Task: estimate the MACE-MPA-0+D3(BJ) (machine-learned potential) result for ordered Sc0.5In0.5N (R-3m).
Answer: formation energy from the elements -0.97 eV atom⁻¹

Task: estimate the DFT-PBEsol result for Sn2TeO5 (C2/c) (remark: doubtful).
Answer: formation energy from the elements -1.19 eV atom⁻¹

Q: What does DFT (r2SCAN) give for Cu2GaAlO4 (P-3m1)?
A: The formation energy from the elements is -1.89 eV atom⁻¹.

Task: estimate the DFT-PBEsol result for GaGeSbTe4 (I-4m2).
Answer: formation energy from the elements -0.03 eV atom⁻¹

Q: What does SCAN give for In2AlPSb2 (Cm) (remark: doubtful: it includes the strain energy of another functional's geometry)?
A: The formation energy from the elements is -0.23 eV atom⁻¹.

Q: What does DFT-PBEsol give for cubic double perovskite Ba2CaMoO6?
A: The formation energy from the elements is -2.80 eV atom⁻¹.

Task: estimate the optB88-vdW result for Ni2PdSn (Fm-3m).
Answer: formation energy from the elements -0.15 eV atom⁻¹

Task: estimate the revPBE result for tetragonal palladium(II) oxide (remark: doubtful: it includes the strain energy of another functional's geometry).
Answer: formation energy from the elements -0.26 eV atom⁻¹
Experiment gives PdO (P42/mmc) a formation enthalpy of -112.6 kJ/mol (298 K).